We ran HSE06 on O vacancy with added N near the amorphous HfO2/amorphous SiO2 interface (1.2 Å into the amorphous HfO2 from interface 1) (remark: one site in one model; this method missed its lab check) and found that its isotropic 14N hyperfine splitting constant of the atom bearing the most spin density, in the +2 charge state is 28.1 MHz.
We ran HSE06 on gallium vacancy near the heterointerface of pseudomorphic Al0.5Ga0.5N grown on GaN(0001) (3.6 Å into the GaN from interface 1, the Ga face, (0001), of GaN against Al0.5Ga0.5N, at a site bonded to 4 N) (remark: one site in one model; the defect moves or rebonds away from this site; this method missed its lab check) and found that its isotropic 14N hyperfine splitting constant of the atom bearing the most spin density, in the +4 charge state is 62.3 MHz.
We ran HSE06 on N on O's site near the interface of amorphous HfO2 on amorphous InGaZn4O7 (0.7 Å into the amorphous HfO2 from interface 2, at a site bonded to 3 Hf) (remark: one site in one model; the defect moves or rebonds away from this site; its depth differs with its charge; this method missed its lab check) and found that its isotropic 14N hyperfine splitting constant of the atom bearing the most spin density, in the +4 charge state is 41.0 MHz.